Relaxed structures from a DFT study of the reaction SiH2I2* → SiH2I* + I* on Si-terminated tetragonal WSi2(112) precovered with 5.6 I per nm²

They can include metastable forms and reference structures, such as a clean host or a free molecule. Learned potentials proposed many of the starting structures, and made any amorphous part.

A slab (I7Si60W24), relaxed in rev-vdW-DF2 with the first 48 atoms held:
91
Lattice="12.8777 0 0 -3.2607 9.6582 0 0 0 27.5" pbc="T T F"
Si 3.079 3.092 6
Si 9.518 3.092 6
Si -0.154 6.311 6
Si 6.285 6.311 6
Si 3.051 9.531 6
Si 9.49 9.531 6
Si 5.51 2.3 6.67
Si 11.949 2.3 6.67
Si 2.276 5.519 6.67
Si 8.715 5.519 6.67
Si -0.957 8.739 6.67
Si 5.482 8.739 6.67
W 1.479 1.485 7.322
W 7.918 1.485 7.322
W 4.685 4.705 7.322
W 11.124 4.705 7.322
W 1.451 7.924 7.322
W 7.89 7.924 7.322
Si 3.887 0.671 7.973
Si 10.326 0.671 7.973
Si 0.654 3.89 7.973
Si 7.093 3.89 7.973
Si 3.86 7.109 7.973
Si 10.299 7.109 7.973
Si 3.085 3.098 8.643
Si 9.524 3.098 8.643
Si -0.148 6.317 8.643
Si 6.29 6.317 8.643
Si 3.057 9.537 8.643
Si 9.496 9.537 8.643
W 5.493 2.283 9.294
W 11.932 2.283 9.294
W 2.26 5.503 9.294
W 8.699 5.503 9.294
W -0.973 8.722 9.294
W 5.465 8.722 9.294
Si 1.462 1.468 9.946
Si 7.901 1.468 9.946
Si 4.668 4.688 9.946
Si 11.107 4.688 9.946
Si 1.435 7.907 9.946
Si 7.874 7.907 9.946
Si 3.893 0.676 10.616
Si 10.332 0.676 10.616
Si 0.66 3.896 10.616
Si 7.099 3.896 10.616
Si 3.866 7.115 10.616
Si 10.304 7.115 10.616
W 3.066 3.1 11.264
W 9.509 3.104 11.289
W -0.153 6.287 11.257
W 6.284 6.286 11.294
W 3.054 9.528 11.288
W 9.499 9.533 11.258
Si 5.458 2.311 11.86
Si 11.945 2.293 11.886
Si 8.716 5.518 11.869
Si 2.208 5.552 11.881
Si -0.939 8.724 11.871
Si 5.472 8.718 11.887
Si 1.482 1.488 12.636
Si 7.934 1.455 12.745
Si 4.817 4.639 12.651
Si 11.13 4.671 12.731
Si 1.443 7.874 12.821
Si 7.901 7.898 12.752
W 10.348 0.671 13.119
W 10.332 7.139 13.133
W 3.89 0.695 13.174
W 3.92 7.147 13.233
W 0.65 3.839 13.316
W 7.16 3.916 13.271
Si 9.493 9.473 13.849
Si 9.58 3.021 13.9
Si 6.351 6.298 13.89
Si -0.199 6.427 13.866
Si 3.078 9.411 13.874
Si 2.937 4.804 14.05
Si 5.783 1.977 14.283
Si -0.953 8.787 14.372
Si 12.052 2.047 14.522
Si 2.768 2.529 14.532
Si 9.064 5.41 14.464
Si 5.824 8.658 14.496
I -0.009 4.953 15.96
I 3.451 6.348 16.033
I 6.597 3.28 16.247
I 8.999 5.899 16.947
I 11.758 1.749 17.011
I 2.744 2.227 17.048
I 5.61 8.922 17.001
